zinc-blende gallium arsenide, vacant gallium site complexed with a tin substitutional on gallium, charge 0, spin 1, about Cs symmetry, nucleus: As with 3 Ga at 2.44 to 2.46 Å, 3.71 Å from the atom with the most spin, mean of 2 alike by HSE06 hybrid DFT (remark: probably depends on the cell's size; rough, as it's sensitive to the k-mesh) → eQV_zz/h at the ⁷⁵As nucleus 50.0 MHz, asymmetry parameter of the electric-field-gradient (EFG) tensor 0.30